Simulation summary

Compound; Space group; Functional; Result
BaCu9Ge4 (barium copper germanide); I4/mcm, tetragonal; r2SCAN meta-GGA; "shortest Cu–Cu bond length 2.50 angstrom; distance between the nearest copper and germanium atoms 2.50 angstrom; distance between the nearest barium and germanium atoms 3.42 angstrom"
BiPaO4 (bismuth protactinium oxide); I4_1/amd, tetragonal; r2SCAN meta-GGA; bulk modulus B 196 GPa
C3H7BaN3O3S3; P21/c; r²SCAN+rVV10 shifted to the HSE06 gap; "b-axis refractive index at 589 nm 1.91; refractive index (589 nm, 35° from c) 2.01; 589 nm refractive index along an indicatrix axis inclined at 32° to a 2.12"
SrHfS3 (strontium hafnium sulfide); R3c, rhombohedral; r2SCAN meta-GGA; "distance between the nearest hafnium and sulfur atoms 2.50 angstrom; distance between the nearest strontium and sulfur atoms 2.96 angstrom"
V2Sc2Ge2C; I4/mmm, tetragonal; r2SCAN meta-GGA; "fractional change in magnetic moment per fractional change in volume 2.96; inverse volume compressibility 120 GPa"
Rb2SiBrCl5; I4mm, tetragonal; HSE06 hybrid DFT; "calculated minimum direct band gap 3.84 eV; calculated Eg (with SOC) 3.72 eV; calculated direct band gap with SOC 3.72 eV"
Y3Rh2PdSn3; P-62m; r2SCAN meta-GGA; bulk modulus B 110 GPa
Ni-Pt-Al compound Ni3Pt4Al; I4/mmm, tetragonal; r2SCAN meta-GGA; "R(450 nm) 61 %; R(550 nm) 60 %; R(633 nm) 65 %; R(650 nm) 66 %"
Y-Nb-Pt-Sn compound YNbPt2Sn2; Pmn2_1, orthorhombic; r2SCAN meta-GGA; "B/G ratio 2.13; P-wave velocity VP 4.57 km s⁻¹; speed of sound (transverse waves) 2.45 km s⁻¹; average elastic wave velocity vm 2.74 km s⁻¹; T_Debye 291 K; minimum phonon thermal conductivity 0.67 W/(m·K)"
Y-Mn-Fe compound YMn8Fe4; Cm, monoclinic; r2SCAN meta-GGA; DOS at the Fermi level 0.72 per eV per atom
GaKOS; Pmc2_1, orthorhombic; r2SCAN meta-GGA; cell volume per atom 21.5 Å³ per atom
Yb5Si4 (ytterbium silicide); Pnma, orthorhombic; r2SCAN meta-GGA; "average Yb Bader charge 1.36 e; average Si Bader charge -1.70 e"